Simulation summary

monoclinic ZrSc2 [C2/m, #12] by r2SCAN -> unscreened plasma frequency 2.40 eV, rms Fermi velocity ⟨v_F²⟩^(1/2) 2.38 ×10⁵ m/s, resistivity–mean free path product (ρλ) 21.7 ×10⁻¹⁶ Ω m², plasma frequency along the direction where it is lowest 2.00 eV, largest principal plasma frequency 2.79 eV, ρ0λ along the best axis 15.7 ×10⁻¹⁶ Ω m²
CaAuCdIn [Cmc21] by r2SCAN -> unscreened plasma frequency 4.54 eV, rms Fermi velocity ⟨v_F²⟩^(1/2) 6.96 ×10⁵ m/s, resistivity–mean free path product (ρλ) 17.9 ×10⁻¹⁶ Ω m², plasma frequency along the direction where it is lowest 3.81 eV, largest principal plasma frequency 5.14 eV, ρ0λ along the best axis 14.5 ×10⁻¹⁶ Ω m²
tetragonal Zn2Rh2Ge [P4/mbm, #127] by r2SCAN -> unscreened plasma frequency 4.64 eV, rms Fermi velocity ⟨v_F²⟩^(1/2) 5.47 ×10⁵ m/s, resistivity–mean free path product (ρλ) 13.5 ×10⁻¹⁶ Ω m², plasma frequency along the direction where it is lowest 3.71 eV, largest principal plasma frequency 6.09 eV, ρ0λ along the best axis 8.30 ×10⁻¹⁶ Ω m²
monoclinic YGd5N6 [C2/m, #12] by r2SCAN -> unscreened plasma frequency 0.93 eV, rms Fermi velocity ⟨v_F²⟩^(1/2) 4.58 ×10⁵ m/s, resistivity–mean free path product (ρλ) 294 ×10⁻¹⁶ Ω m², plasma frequency along the direction where it is lowest 0.92 eV, largest principal plasma frequency 0.93 eV, ρ0λ along the best axis 290 ×10⁻¹⁶ Ω m²
rhombohedral In4Y2LaCa [R-3m, #166] by r2SCAN -> unscreened plasma frequency 3.50 eV, rms Fermi velocity ⟨v_F²⟩^(1/2) 5.19 ×10⁵ m/s, resistivity–mean free path product (ρλ) 23.2 ×10⁻¹⁶ Ω m², plasma frequency along the direction where it is lowest 3.36 eV, largest principal plasma frequency 3.76 eV, ρ0λ along the best axis 18.9 ×10⁻¹⁶ Ω m²
tetragonal HfMnN2 [I4_1/amd, #141] by r2SCAN -> unscreened plasma frequency 4.19 eV, rms Fermi velocity ⟨v_F²⟩^(1/2) 6.78 ×10⁵ m/s, resistivity–mean free path product (ρλ) 19.2 ×10⁻¹⁶ Ω m², plasma frequency along the direction where it is lowest 2.70 eV, largest principal plasma frequency 4.76 eV, ρ0λ along the best axis 15.0 ×10⁻¹⁶ Ω m²
cubic ZnAgCuTi [F-43m, #216] by r2SCAN -> unscreened plasma frequency 4.08 eV, rms Fermi velocity ⟨v_F²⟩^(1/2) 4.63 ×10⁵ m/s, resistivity–mean free path product (ρλ) 14.1 ×10⁻¹⁶ Ω m²
orthorhombic ScSi [Pnma, #62] by r2SCAN -> unscreened plasma frequency 3.71 eV, rms Fermi velocity ⟨v_F²⟩^(1/2) 4.60 ×10⁵ m/s, resistivity–mean free path product (ρλ) 16.8 ×10⁻¹⁶ Ω m², plasma frequency along the direction where it is lowest 2.31 eV, largest principal plasma frequency 5.33 eV, ρ0λ along the best axis 8.29 ×10⁻¹⁶ Ω m²
monoclinic AlAg2Sc8 [C2/m, #12] by r2SCAN -> unscreened plasma frequency 1.70 eV, rms Fermi velocity ⟨v_F²⟩^(1/2) 1.39 ×10⁵ m/s, resistivity–mean free path product (ρλ) 25.7 ×10⁻¹⁶ Ω m², plasma frequency along the direction where it is lowest 1.46 eV, largest principal plasma frequency 1.99 eV, ρ0λ along the best axis 18.6 ×10⁻¹⁶ Ω m²
tetragonal Ag2RhMg3 [P4/mmm, #123] by r2SCAN -> unscreened plasma frequency 6.26 eV, rms Fermi velocity ⟨v_F²⟩^(1/2) 9.54 ×10⁵ m/s, resistivity–mean free path product (ρλ) 12.4 ×10⁻¹⁶ Ω m², plasma frequency along the direction where it is lowest 6.09 eV, largest principal plasma frequency 6.58 eV, ρ0λ along the best axis 11.9 ×10⁻¹⁶ Ω m²
hexagonal PdMgY [P-62m, #189] by r2SCAN -> unscreened plasma frequency 3.31 eV, rms Fermi velocity ⟨v_F²⟩^(1/2) 3.21 ×10⁵ m/s, resistivity–mean free path product (ρλ) 16.9 ×10⁻¹⁶ Ω m², plasma frequency along the direction where it is lowest 2.72 eV, largest principal plasma frequency 4.24 eV, ρ0λ along the best axis 10.1 ×10⁻¹⁶ Ω m²
tetragonal SnPtNi2 [P4/mmm, #123] by r2SCAN -> unscreened plasma frequency 2.38 eV, rms Fermi velocity ⟨v_F²⟩^(1/2) 2.94 ×10⁵ m/s, resistivity–mean free path product (ρλ) 26.2 ×10⁻¹⁶ Ω m², plasma frequency along the direction where it is lowest 2.22 eV, largest principal plasma frequency 2.46 eV, ρ0λ along the best axis 26.0 ×10⁻¹⁶ Ω m²
orthorhombic RhWV6 [Cmmm, #65] by r2SCAN -> unscreened plasma frequency 5.13 eV, rms Fermi velocity ⟨v_F²⟩^(1/2) 4.20 ×10⁵ m/s, resistivity–mean free path product (ρλ) 8.63 ×10⁻¹⁶ Ω m², plasma frequency along the direction where it is lowest 4.94 eV, largest principal plasma frequency 5.46 eV, ρ0λ along the best axis 8.19 ×10⁻¹⁶ Ω m²
monoclinic BiGaIn [P2_1/m, #11] by r²SCAN+rVV10 -> unscreened plasma frequency 7.21 eV, rms Fermi velocity ⟨v_F²⟩^(1/2) 11.1 ×10⁵ m/s, resistivity–mean free path product (ρλ) 11.2 ×10⁻¹⁶ Ω m², plasma frequency along the direction where it is lowest 6.53 eV, largest principal plasma frequency 7.76 eV, ρ0λ along the best axis 9.70 ×10⁻¹⁶ Ω m²
monoclinic Al2Ni4Y2Ca [C2/m, #12] by r2SCAN -> unscreened plasma frequency 3.41 eV, rms Fermi velocity ⟨v_F²⟩^(1/2) 3.69 ×10⁵ m/s, resistivity–mean free path product (ρλ) 17.1 ×10⁻¹⁶ Ω m², plasma frequency along the direction where it is lowest 2.38 eV, largest principal plasma frequency 4.57 eV, ρ0λ along the best axis 10.6 ×10⁻¹⁶ Ω m²
tetragonal ZnCu3Zr8 [P4/mmm, #123] by r2SCAN -> unscreened plasma frequency 3.41 eV, rms Fermi velocity ⟨v_F²⟩^(1/2) 3.58 ×10⁵ m/s, resistivity–mean free path product (ρλ) 16.3 ×10⁻¹⁶ Ω m², plasma frequency along the direction where it is lowest 2.70 eV, largest principal plasma frequency 3.72 eV, ρ0λ along the best axis 13.3 ×10⁻¹⁶ Ω m²